Simulation summary

| Compound | System | Method | Remark | Quadrupole coupling C_Q of ¹¹⁵In [MHz] | Field-gradient asymmetry η |
|---|---|---|---|---|---|
| amorphous In-Zn oxide (In:Zn = 5:1) | In atom (bonded to 5 O at 2.06 to 2.25 Å), defect-free, quenched sample 4 | r2SCAN | such values missed their lab check, which had only other elements; a learned potential made the glass | -235 | 0.40 |